First-principles data

| crystal | space group | case | theory | remark | result | measured |
|---|---|---|---|---|---|---|
| monoclinic CN2Na2 | C2/m, #12 | +1% biaxial strain in the (001) plane | r2SCAN | - | volume 12.9 Å³ per atom | - |
| orthorhombic Cd2MgTe6Zn3 | Pmm2, #25 | - | PBEsol | - | volume 30.8 Å³ per atom | - |
| tetragonal PSiTi | P4/nmm, #129 | +0.5% uniaxial strain along [110] | PBEsol | - | density of states within about 0.2 eV of the Fermi level 0.356 states/eV per atom; energy relative to the unstrained cell 0.356 meV/atom; uniaxial stress, positive in tension 1.686 GPa | - |
| tetragonal Li4Lu | I4/m, #87 | - | PET-OMAD-S (machine-learned potential) | - | elastic constant C44 8.59 GPa; Poisson's ratio (Hill average) 0.275; longitudinal speed of sound in a polycrystal 3.107 km/s; transverse speed of sound in a polycrystal 1.732 km/s; elastic Debye temperature 207.0 K | - |
| tetragonal CoNi2Pb | P4/mmm, #123 | - | vdW-DF-C09 | - | magnetic moment 0.28 μB per atom | - |
| CrSi | P213 | -1.5% biaxial strain in the (111) plane | BEEF-vdW | - | calculated band gap 0.00 eV | unstrained CrSi (P213): band gap 0 eV (metallic, no gap) |
| tetragonal FeGa2HfMn | I-4m2, #119 | - | PET-OMat-S (machine-learned potential) | - | formation energy -0.19 eV per atom | - |
| monoclinic Mg2Nb3O8 | C2/m, #12 | - | MACE-MPA-0 (machine-learned potential) | without LO-TO splitting | highest zone-center phonon 654 cm⁻¹ | - |
| triclinic CdHg2MgSe4 | P-1, #2 | -1.2% biaxial strain in the (010) plane | LC-ωPBE | - | calculated smallest direct gap 6.656 eV | - |
| trigonal Pt2S3Se3Ti | P3m1, #156 | - | rev-vdW-DF2 | - | volume 20.3 Å³ per atom | - |
| alpha-CV2 | - | - | r2SCAN | doubtful: two programs disagree under PBEsol | reflectance at 589 nm 57.42 %; extinction coefficient at 589 nm 3.560 | - |
| Ni2Ru2Al5Si3 | Fmm2 | - | r2SCAN | - | density 5.034 g/cm³; mean distance to the nearest neighbour 2.384 Å; lattice constant a 7.449 Å; lattice constant b 8.032 Å; lattice constant c 11.88 Å; mean distance from the Ru site to its 8 nearest neighbours 2.502 Å | - |
| tetragonal CdK2S4Si | I-42m, #121 | on the lattice of Ag2CdSiS4 | r2SCAN | - | calculated smallest direct gap 2.756 eV | - |
| orthorhombic PRu | Pnma, #62 | at 12 GPa | PBEsol | - | volume 12.6 Å³ per atom | - |
| monoclinic Br2Fe | C2/m, #12 | - | PBEsol+SOC | not the ground state | density of states within about 0.4 eV of the Fermi level 1.040 states/eV per atom; largest spin moment on one atom 3.436 μB; largest orbital moment on one atom, in size 0.106 μB | Br2Fe (hexagonal, P-3m1): ordered moment 4.4 μB (for Fe, neutron diffraction) |
| orthorhombic InNiSr | Pnma, #62 | - | MACE-MPA-0 (machine-learned potential) | - | bulk modulus 44 GPa | - |